Task: estimate the DFT (r2SCAN) result for CsLu2Cu3Se5 (Cmcm).
Answer: NN Cu–Se separation 2.36 Å, NN Lu–Se separation 2.78 Å and NN Cs–Se separation 3.49 Å

Task: estimate the DFT (r2SCAN) result for Sr2Zn3F10 (C2/m).
Answer: NN Zn–F separation 1.95 Å and NN Sr–F separation 2.49 Å

Task: estimate the r²SCAN+rVV10 result for K2HgPdBr6 (P21/c).
Answer: NN Pd–Br separation 2.46 Å, NN Hg–Br separation 2.50 Å and NN K–Br separation 3.28 Å

Task: estimate the r²SCAN+rVV10 result for SrTeCl6 (R-3).
Answer: NN Te–Cl separation 2.55 Å and NN Sr–Cl separation 2.91 Å

Q: What does DFT (r2SCAN) give for InSbO4 (I41md)?
A: The NN Sb–O separation is 1.94 Å and the NN In–O separation is 2.08 Å.

Q: What does DFT (r2SCAN) give for Ba3Au4 (Immm)?
A: The nearest-neighbour spacing d(Au–Au) is 2.79 Å and the NN Ba–Au separation is 3.32 Å.

Task: estimate the DFT (r2SCAN) result for RhIrTaO6 (P42nm).
Answer: NN Ir–O separation 1.96 Å, NN Ta–O separation 1.97 Å and NN Rh–O separation 2.00 Å

Task: estimate the r²SCAN+rVV10 result for Rb2CdPaSe4 (P2/m).
Answer: NN Cd–Se separation 2.85 Å, NN Pa–Se separation 2.88 Å and NN Rb–Se separation 3.35 Å

Q: What does DFT (r2SCAN) give for SrCa2Mg2In2 (R-3m)?
A: The NN Mg–In separation is 2.95 Å, the NN Ca–In separation is 3.28 Å and the NN Sr–Mg separation is 3.66 Å.

Q: What does r²SCAN+rVV10 give for Cs3RhBr6 (C2/m)?
A: The NN Rh–Br separation is 2.49 Å and the NN Cs–Br separation is 3.39 Å.

Task: estimate the DFT (r2SCAN) result for MnFeIr4Ga2 (P4/mmm).
Answer: NN Fe–Ir separation 2.60 Å, NN Ir–Ga separation 2.60 Å and NN Mn–Ir separation 2.63 Å

Task: estimate the DFT (r2SCAN) result for HfMn3Rh4 (Im-3m).
Answer: NN Hf–Rh separation 2.68 Å and NN Mn–Rh separation 2.68 Å

Task: estimate the r²SCAN+rVV10 result for C8H10FeN4O6S2 (P-1).
Answer: NN Fe–O separation 2.04 Å

Q: What does r²SCAN+rVV10 give for Tl3Tb2DySe6 (C2/m)?
A: The NN Dy–Se separation is 2.86 Å, the NN Tb–Se separation is 2.87 Å and the NN Tl–Se separation is 3.28 Å.

Q: What does DFT (r2SCAN) give for Pd14AgAu (Amm2)?
A: The NN Ag–Au separation is 2.77 Å and the nearest-neighbour spacing d(Pd–Pd) is 2.77 Å.

Task: estimate the r²SCAN+rVV10 result for Ba2Pd3AuBi4 (P-4m2).
Answer: NN Pd–Bi separation 2.73 Å, NN Au–Bi separation 2.84 Å and NN Ba–Pd separation 3.61 Å

Q: What does DFT (r2SCAN) give for MnPd14In (P4/mmm)?
A: The NN Mn–Pd separation is 2.76 Å, the nearest-neighbour spacing d(Pd–Pd) is 2.76 Å and the NN Pd–In separation is 2.78 Å.

Q: What does DFT (r2SCAN) give for Ni2PtSi2 (P4/mbm)?
A: The NN Ni–Si separation is 2.35 Å and the NN Pt–Si separation is 2.47 Å.

Q: What does DFT (r2SCAN) give for Cr6AlSi (Pm-3)?
A: The nearest-neighbour spacing d(Cr–Cr) is 2.27 Å, the NN Cr–Si separation is 2.58 Å and the NN Cr–Al separation is 2.60 Å.

Q: What does DFT (r2SCAN) give for T-YTaO4 (I41/a)?
A: The NN Ta–O separation is 1.88 Å and the NN Y–O separation is 2.34 Å.

Q: What does r²SCAN+rVV10 give for PtRh2Te6 (P-31m)?
A: The NN Rh–Te separation is 2.65 Å and the NN Pt–Te separation is 2.69 Å.

Q: What does r²SCAN+rVV10 give for C6H15SSb (P31c)?
A: The NN C–H separation is 1.09 Å, the NN C–Sb separation is 2.14 Å and the NN Sb–S separation is 2.28 Å.

Q: What does DFT (r2SCAN) give for Mg6AuGa5 (Cmmm)?
A: The NN Mg–Au separation is 2.84 Å and the NN Mg–Ga separation is 2.85 Å.

Task: estimate the DFT (r2SCAN) result for Ag5NpS5 (C2/m).
Answer: NN Ag–S separation 2.35 Å and NN Np–S separation 2.66 Å

Q: What does DFT (r2SCAN) give for Na7O2(PO4) (Ibam)?
A: The NN P–O separation is 1.55 Å and the NN Na–O separation is 2.23 Å.

Task: estimate the DFT (r2SCAN) result for AcMgH5 (Cmcm).
Answer: NN Mg–H separation 1.91 Å and NN Ac–H separation 2.55 Å

Q: What does DFT (r2SCAN) give for ScTi2V (P4/mmm)?
A: The NN Ti–V separation is 2.71 Å and the NN Sc–Ti separation is 3.11 Å.

Task: estimate the DFT (r2SCAN) result for IrSn (P6/mmm).
Answer: NN Ir–Sn separation 2.71 Å

Q: What does DFT (r2SCAN) give for Ti4Zn5Al2 (P2/m)?
A: The NN Zn–Al separation is 2.53 Å, the nearest-neighbour spacing d(Zn–Zn) is 2.57 Å and the nearest-neighbour spacing d(Ti–Ti) is 2.72 Å.

Q: What does DFT (r2SCAN) give for Y3Pd3Ga8 (C2/m)?
A: The NN Pd–Ga separation is 2.52 Å, the nearest-neighbour spacing d(Ga–Ga) is 2.61 Å, the NN Y–Ga separation is 3.01 Å and the NN Y–Pd separation is 3.12 Å.

Q: What does r²SCAN+rVV10 give for Cs6Cl5F (C2/m)?
A: The NN Cs–F separation is 3.11 Å and the NN Cs–Cl separation is 3.37 Å.

Task: estimate the DFT (r2SCAN) result for Ni8ZnGe2 (C2/m).
Answer: NN Ni–Ge separation 2.31 Å and NN Ni–Zn separation 2.43 Å